At the DFT-HSE06 level, CdSc2SnO6 in R3 (+1% uniaxial strain along [0001]) shows a calculated lowest direct bandgap of 4.269 eV and a median ħω of optical transitions of 9.417 eV.